DFT results

TlSrCl3 [Pnma]
functional: r²SCAN+rVV10
E_f: -2.20 eV/atom

Be2ZnS3 [Fdd2, no. 43]
functional: Boltzmann equation in r²SCAN
fractional contribution of intermode tunnelling to κph at T = 300 K from the phonon Boltzmann equation in r2SCAN: 1.51 %
average relative linewidth ⟨Γ/ω⟩ at 300 K from the r2SCAN phonon Boltzmann equation: 0.58 %
average κL at 300 K (BTE, r2SCAN): 19.76 W/mK
r²SCAN κl,avg at T = 300 K and grain size d = 20 nm: 2.8 W/mK